Calculated properties

| Compound | Case | Theory | Remark | Al 2p3/2 BE (vs. E_vac of the adsorbate-free surface, one-point calibration to experiment) [eV] |
|---|---|---|---|---|
| a-Al₂O₃ functionalized with OH at 7.2 groups/nm² | surface Al atom (bonded to 4 O, and to N of the adsorbate; 1.0 Å below the adsorbate-free surface's top heavy atom) beside intact adsorbed Ta(NMe2)5, coverage 0.45 per nm² | r2SCAN ΔSCF on r2SCAN+rVV10 geometries | its lab check passed, but had no case like this; one small patch, and a learned potential made the glass; the surface is metastable, as it has a lower form; partly dissociated, with a bond stretched by over 18%; its calibration, in a metal, may not carry over; at best metastable, as a reacted form is lower; a bond of the surface opens | 79.38 |